DFT results

- hydroxylated monoclinic HfO$_{2}$(001), with 7.6 bridging OH per nm², reaction O-H* + (O)2Zr(C5H5)(NMe2)* → (O)3Zr(C5H5)* + HNMe2 (later ligand exchange; following O-H* + ZrCp(NMe2)3 → O-Zr(C5H5)(NMe2)2* + HNMe2 and then O-H* + O-Zr(C5H5)(NMe2)2* → (O)2Zr(C5H5)(NMe2)* + HNMe2; the grafted Zr is bonded to three O of the surface), 1.06 nm² surface cell: r2SCAN+rVV10 TS bond length of the new H-N bond 1.43 Å, saddle-point distance R(O···H) of the bond broken in the reaction 1.11 Å, saddle-point distance R(Hf···N) of the bond broken in the reaction 3.39 Å, saddle-point distance R(Zr···N) of the bond broken in the reaction 2.27 Å, lower limit of the transition-state imaginary vibrational frequency 330 cm^-1